First-principles data

## MoS2 6-layer with stacking sequence AbA/BcB/CaC/BcB/CaC/BcB, sites lettered from the bottom, anions in capitals
LDA results
remark: not checked against measurements
interplanar spacing across the van der Waals gap between layers 1 and 2 from the bottom: 2.889 Å
interplanar spacing across the van der Waals gap between layers 2 and 3 from the bottom: 2.894 Å
interplanar spacing across the van der Waals gap between layers 3 and 4 from the bottom: 2.898 Å
interplanar spacing across the van der Waals gap between layers 4 and 5 from the bottom: 2.897 Å
interplanar spacing across the van der Waals gap between layers 5 and 6 from the bottom: 2.889 Å

## 5-layer stack of InSe in AbbA BccB CaaC BccB AbbA stacking, sites lettered from the bottom, anions in capitals
rev-vdW-DF2 results
remark: not checked against measurements; sensitive to the choice of valence shells
interplanar spacing across the van der Waals gap between layers 1 and 2 from the bottom: 3.013 Å
interplanar spacing across the van der Waals gap between layers 2 and 3 from the bottom: 3.008 Å
interplanar spacing across the van der Waals gap between layers 3 and 4 from the bottom: 3.008 Å
interplanar spacing across the van der Waals gap between layers 4 and 5 from the bottom: 3.013 Å